DFT results

Formula & Symmetry & System & Method & Remark & Result \\
\hline
HfTa$_{5}$C$_{6}$ & P-3m1 & - & mBEEF & - & N(E) within ~0.4 eV of E$_{F}$ 0.290 states/eV per atom \\
Sn$_{4}$BiTe$_{5}$ & I4/m & - & r2SCAN+SOC & doubtful: it includes the strain energy of another functional's geometry & enthalpy of formation -0.20 eV atom⁻¹ \\
VMo$_{4}$GeSi$_{2}$ & I4/mcm & (101) surface, 8.6 Å thick & PBEsol & - & surface energy per unit area 2.38 J m⁻² \\
wurtzite GaN & P6$_{3}$mc & Mo replacing Ga, 1 out of 18 & optB86b-vdW & doubtful: it includes the strain energy of another functional's geometry & substitutional energy 3.65 eV \\
Hf5Ru6Sn & Immm & (001) surface, 20.4 Å film & N12 & - & N(E) within ~0.2 eV of E$_{F}$ 0.382 states/eV per atom \\
FrLi$_{2}$P & Pmmn & - & r2SCAN & doubtful & hole effective mass (harmonic mean over directions) 0.550 m_e \\
La$_{3}$Rh$_{2}$In$_{3}$ & C2/m & - & PBEsol & - & N(E) within ~0.2 eV of E$_{F}$ 0.563 states/eV per atom; Voigt–Reuss–Hill shear modulus 32.92 GPa; Hill-averaged Young's modulus 84.93 GPa; ν$_{VRH}$ 0.290; longitudinal wave velocity of the polycrystalline aggregate 3.729 km/s; polycrystalline transverse sound velocity 2.029 km/s \\
Sn$_{3}$Ge$_{7}$Si$_{2}$ & C2 & - & r2SCAN & - & lattice parameter a 5.845 Å; lattice parameter b 17.64 Å; c lattice constant 5.845 Å \\
In2PSb & P3m1 & neutral In-on-P antisite (site 2 of 3), 36-atom cell & r2SCAN+D3(BJ) & doubtful: the moment doesn't fit the electron count, so bands are partly filled on this k-mesh & total magnetic moment per cell 1.197 Bohr magnetons; largest local magnetic moment (spin contribution) 0.143 Bohr magnetons \\
LaSc2O4 & Fd-3m & neutral Sc-on-La antisite, 56-atom cell, from the pure elements & r2SCAN & - & defect formation enthalpy ΔH$_{f}$ -0.03 eV \\
Ir$_{2}$Pd$_{3}$ & R-3m & - & SevenNet-l3i5 (machine-learned potential) & without LO-TO splitting & highest phonon wavenumber at q = 0 (without LO–TO splitting) 185 cm^-1 \\
LaYAg2 & Fm-3m & (110) surface, 5.2 Å film & r2SCAN+SOC & - & N(E) within ~0.2 eV of E$_{F}$ 1.255 states/eV per atom \\